crystal; space group; system; functional; remark; result
MgHfZrIn3; I4/mmm; -; optB86b-vdW; -; DOS within ~0.4 eV of E_F 0.565 states/eV per atom
L10 MnNi; P4/mmm; -; LDA; -; "DOS within ~0.4 eV of E_F 1.098 states/eV per atom; maximum local spin moment 2.890 μB"
GaAuZr₄; #97; -; r2SCAN; -; "DOS within ~0.4 eV of E_F 1.078 states/eV per atom; highest Gamma-point phonon wavenumber of the calculated cell 229.6 cm⁻¹"
SnNi₆Sb; #187; -; WC; -; DOS within ~0.4 eV of E_F 0.782 states/eV per atom
SnAgSc; #44; at the lattice parameters of ScAgGa; r2SCAN; -; "DOS within ~0.4 eV of E_F 0.499 states/eV per atom; highest Gamma-point phonon wavenumber of the calculated cell 269.8 cm⁻¹"
Zn₄W₂Ti₅Hf; #139; -; HSE06; -; DOS within ~0.4 eV of E_F 0.605 states/eV per atom
BaCo2Cu; Cm; -; PBEsol; -; "DOS within ~0.4 eV of E_F 0.813 states/eV per atom; spin polarization P close to the Fermi level -24.99 %; highest Gamma-point phonon wavenumber of the calculated cell 302.6 cm⁻¹; maximum local spin moment 1.252 μB"
Au₃NbTa; #63; -; TASK; -; DOS within ~0.4 eV of E_F 0.587 states/eV per atom
Au3In2GaO6; C2/m; -; PBEsol; -; "DOS within ~0.4 eV of E_F 0.165 states/eV per atom; modulus of rigidity (Hill average) 41.81 GPa; VRH Young's modulus 114.5 GPa; Hill-averaged Poisson ratio 0.369; v_L (polycrystal) 4.495 km s⁻¹; aggregate shear-wave velocity V_S 2.046 km s⁻¹"
Re3MoSe2Te6; P3m1; -; LDA+SOC; -; "DOS within ~0.4 eV of E_F 0.653 states/eV per atom; maximum local spin moment 0.053 μB; maximum on-site orbital magnetic moment (absolute value) 0.016 μB"
AgAu3Sn; Cm; -; r2SCAN; -; "DOS within ~0.4 eV of E_F 0.291 states/eV per atom; highest Gamma-point phonon wavenumber of the calculated cell 126.1 cm⁻¹; alloy formation enthalpy from the I4/m parent compounds Ag₄Sn and Au₄Sn -34.39 meV/atom"
SnAl₇Pt₄; #215; -; TPSS; doubtful; DOS within ~0.4 eV of E_F 0.368 states/eV per atom
Mo₄W₂C₅Si; #156; -; AM05; -; DOS within ~0.4 eV of E_F 0.346 states/eV per atom
InAlGa₄N₄SbP; #8; -; optB86b-vdW; -; DOS within ~0.4 eV of E_F 0.202 states/eV per atom
Pt2PdSn; Pmmm; on the lattice of Pt2PdAl; PBEsol; -; DOS within ~0.4 eV of E_F 0.288 states/eV per atom
C₄Nb₅Mo₃; #8; -; BEEF-vdW; -; "DOS within ~0.4 eV of E_F 0.454 states/eV per atom; alloy formation enthalpy from the P-3m1 parent compounds CMo₂ and CNb₂ -26.52 meV/atom"
Sn₂Ag₃CuY₄; #8; -; PBEsol; -; "DOS within ~0.4 eV of E_F 0.678 states/eV per atom; highest Gamma-point phonon wavenumber of the calculated cell 190.8 cm⁻¹"
Bi₇Hg₄Sb; #156; -; PBEsol; -; "DOS within ~0.4 eV of E_F 0.396 states/eV per atom; highest Gamma-point phonon wavenumber of the calculated cell 112.8 cm⁻¹; alloy formation enthalpy from the P-3m1 parent compounds HgSb₂ and HgBi₂ 0.569 meV/atom"
Zr2SnPtSe8; P3m1; -; rVV10; -; DOS within ~0.4 eV of E_F 0.184 states/eV per atom
RhIr₅Si₄; #12; -; r2SCAN; -; "DOS within ~0.4 eV of E_F 0.207 states/eV per atom; highest Gamma-point phonon wavenumber of the calculated cell 465.5 cm⁻¹; alloy formation enthalpy from the P-3m1 parent compounds Ir₃Si₂ and Rh₃Si₂ -5.509 meV/atom"
Mo₂WHfTe₈; #5; -; r2SCAN+rVV10; -; DOS within ~0.4 eV of E_F 0.522 states/eV per atom
Cd6SeTe3S2; C2; -; LDA; -; DOS within ~0.4 eV of E_F 0.224 states/eV per atom
HgO2; Pa-3; -; WC; -; DOS within ~0.4 eV of E_F 0.313 states/eV per atom
Ga₃B₃As₄Sb₂; #156; at the lattice parameters of Al₃B₃As₄Sb₂; LDA; -; DOS within ~0.4 eV of E_F 0.123 states/eV per atom